Calculations on O3SiV (C2/c) with Boltzmann equation in r²SCAN+U (remark: without scattering by spins) yield a ratio of κ_ph along the most conductive direction to that along the least conductive (300 K, Boltzmann equation, r²SCAN+U) of 1.54, a r2SCAN+U BTE phonon thermal conductivity κ_ph in the direction of poorest heat conduction at room temperature of 16.81 W/mK, a κ_l,avg (300 K, phonon BTE, r2SCAN+U) of 20.01 W/mK and a mean phonon thermal conductivity κ_ph at room temperature and 20 nm grain size calculated using r2SCAN with a Hubbard U correction of 5.93 W/mK. Calculations on Bi2SbTe3 (P-3m1) with Boltzmann equation in r²SCAN+rVV10 (remark: without scattering by electrons; metallic, and in good metals electrons carry most of the heat; the lattice part leaves out scattering by electrons, so may be too high) yield a ratio of maximum to minimum directional lattice thermal conductivity at room temperature from the Boltzmann transport equation with the r2SCAN functional of 4.74, a smallest principal value of the lattice thermal conductivity tensor at room temperature from r²SCAN with van der Waals interactions of 0.458 W/mK and a mean κ_lat at room temperature obtained by solving the phonon Boltzmann equation with r2SCAN force constants of 1.60 W/mK. With r2SCAN, we obtain for TiVN2 (R-3m) a volume per atom of 9.3 Å³/atom. With r²SCAN with independent particles and r²SCANh's gap, we obtain for Cu2HgS3SeSi (Cm) (gap: own, wavelength: 589, thickness: 500) a spread of the absorption onset energy E_onset between polarisations of 0.09 eV, a linear absorption coefficient at a wavelength of 589 nm of 7.07 per μm, a maximum theoretical power conversion efficiency (PCE) of a solar absorber layer 500 nm thick of 30.9 % and an independent-particle electronic dielectric constant of 7.85.